[DFT (r2SCAN)] amorphous InGaZnO4 (cooled at 3 K/ps), Ga atom (neighbours O at 1.81, 1.83 and 1.89 Å; H at 1.65 Å; nearest metal Zn at 3.04 Å; 1.65 Å from the defect) at an O vacancy holding one H (charge +1; as H on metal; the missing O was bonded to 2 In and 1 Ga; nearest metals Ga at 1.9 Å, In at 2.0 Å, In at 2.4 Å, Ga at 3.3 Å and Zn at 3.4 Å) (remark: such values missed their lab check; a learned potential made the glass): quadrupole coupling C_Q of ⁷¹Ga = -13.5 MHz, field-gradient asymmetry η = 0.48